* SrGa₂S₄ [I4̄, #82]: HSE06 hybrid DFT theoretical band gap 4.00 eV [lab value: SrGa2S4 (orthorhombic, Fddd): band gap 4.4 eV]
* Ba2MnFeO5 [Aem2]: r2SCAN meta-GGA density 6.07 g/cm³, cohesive energy 5.34 eV/atom
* W₂Co₂NiSi [Cmcm, #63]: r2SCAN meta-GGA magnetic moment 0.50 μB/atom
* Mg₂NCl [R3̄m, #166]: DFT (PBE) formation energy -1.15 eV/atom